DFT results

formula; space group; system; theory; remark; result
AgIn₈ (100); I4/mmm; film 14.7 angstroms in thickness; LDA; doubtful; electronic DOS in a window of about ±0.2 eV centered on the Fermi energy 0.428 states/eV per atom
NaLiZnSe₂ (001); C2/m; film 7.9 angstroms in thickness; r²SCAN; -; IP 4.70 eV
Cs₂CaZn₂SeS₃; Cm; -; PET-OMAD-S+D3(BJ) (machine-learned potential); -; cell volume per atom 24.9 Å³/atom
RuIrO₄; Cmmm; -; PBEsol+DMFT; -; "highest long-lived on-site d-electron moment in the paramagnetic (PM) phase 0.363 Bohr magnetons; max. instantaneous d moment 1.508 Bohr magnetons; mass enhancement factor 1.248"
MgAu5Cu4; P4/mmm; -; GGA-PBEsol; -; lowest zone-center optical phonon frequency (negative if imaginary) 47.06 cm^-1
Hf2Ta5NbC6; R3m; middle pair; r²SCAN; -; "electronic DOS in a window of about ±0.4 eV centered on the Fermi energy 0.389 states/eV per atom; defect–defect interaction energy (negative if attractive) 0.078 eV"
SrRh₂SiGe; Cmme; As(Si) center, sublattice concentration 1/6; r2SCAN+SOC; doubtful: it includes the strain energy of another functional's geometry; energy of substitution 0.19 eV
AlB2-type VB₂; P6/mmm; La(V) center, sublattice concentration 1/8; SevenNet-l3i5 (machine-learned potential); -; energy of substitution 4.37 eV
W₃Si₅C₈; Cm; Ga(Si) center (site 5 of 5), sublattice concentration 1/10; vdW-DF2; doubtful: it includes the strain energy of another functional's geometry; energy of substitution 1.19 eV
ordered Si₀.₅Ge₀.₅; Cm; P(Si) center (next to 3 Ge and 1 Si), sublattice concentration 1/18; r²SCAN; -; energy of substitution 0.47 eV
WTiSiGe3; C2; neutral W vacancy, 36-atom cell, from the pure elements; HSE; doubtful: it includes the strain energy of another functional's geometry; defect formation energy 1.61 eV
Ti₂RhSi₂ (001); C2/m; film 7.9 angstroms in thickness; GGA-PBEsol; -; electronic DOS in a window of about ±0.2 eV centered on the Fermi energy 1.022 states/eV per atom
Ba6Mg5Ag; Cmmm; -; GGA-PBEsol; -; "electronic DOS in a window of about ±0.4 eV centered on the Fermi energy 0.962 states/eV per atom; G_VRH 9.73 GPa; Young's modulus (Voigt–Reuss–Hill average) 24.92 GPa; Hill-averaged Poisson ratio 0.281; polycrystalline longitudinal sound velocity 2.880 km/s; aggregate shear-wave velocity VS 1.589 km/s"
UMoC₂; Pnma; -; HISS; -; calculated band gap 0.00 eV
Ti₅Co₆Cu; Immm; -; GGA-PBEsol; -; ΔEf -0.37 eV/atom
wurtzite InP; P63mc; Hg substituting for In, 1 in 24; PET-OMAD-S (machine-learned potential); -; energy of substitution 1.02 eV
CuZn₂Al (100); I4/mmm; film 7.5 angstroms in thickness; GGA-PBEsol; -; surface energy γ 1.28 J m-2
SrNbIr₂Al; I4̄m2; W(Nb) center, sublattice concentration 1/5; LDA; -; electronic DOS in a window of about ±0.4 eV centered on the Fermi energy 0.801 states/eV per atom
Ge₅Si₂C; Cmm2; B(C) center, sublattice concentration 1/4; HSE; doubtful; electronic DOS in a window of about ±0.4 eV centered on the Fermi energy 0.179 states/eV per atom
ordered Ta₀.₃₇₅Nb₀.₆₂₅P; P1; -; HSE; -; calculated E_LUMO − E_HOMO 0.071 eV
CuInSn (110); F4̄3m; film 4.5 angstroms in thickness; PET-OMAD-S (machine-learned potential); -; surface energy γ 0.69 J m-2
NbGe₂; P3₂12; Mn(Nb) center, sublattice concentration 1/9; GGA-PBEsol; doubtful; net spin magnetic moment per cell 1.924 Bohr magnetons
Na2PdH4; I4/mmm; -; evGW0@r2SCAN; -; "calculated largest spacing between adjacent energy levels near the Fermi level 4.178 eV; calculated E_LUMO − E_HOMO 4.178 eV"
TaMo3; C2/m; (100) surface, 4.7 Å film; GGA-PBEsol; -; surface energy γ 3.67 J m-2
HfPtAl; P6̄2c; -; GGA-PBEsol; -; electronic DOS in a window of about ±0.4 eV centered on the Fermi energy 0.410 states/eV per atom
Ru₃RhAl₄ (100); I4/mmm; film 4.2 angstroms in thickness; GGA-PBEsol; -; work function φ 4.82 eV
Ba₂PdCuP₂; P6̄m2; -; SevenNet-0 (machine-learned potential); -; bulk modulus 60 GPa
Ir₃Co; Pmmm; Va(Ir)⁰ center (next to 4 Co and 8 Ir), 32-atom host supercell; r2SCAN+rVV10; -; "electronic DOS in a window of about ±0.4 eV centered on the Fermi energy 1.016 states/eV per atom; spin polarization around the Fermi energy -11.75 %; net spin magnetic moment per cell 16.27 Bohr magnetons; largest on-site spin moment 2.006 Bohr magnetons"
TaW₂Mo; Immm; W(Ta)⁰ center, 36-atom host supercell; r²SCAN; -; electronic DOS in a window of about ±0.4 eV centered on the Fermi energy 0.402 states/eV per atom
V2SnPtS7Te; Cm; -; SevenNet-0 (machine-learned potential); -; ΔEf -0.58 eV/atom
Pb₂CdSnSe₄ (112̄0); R3m; film 6.3 angstroms in thickness; HSE12; -; calculated band gap 0.82 eV
MgHf₄Zr₅; P4/mmm; -; GGA-PBEsol; -; ΔEf 0.03 eV/atom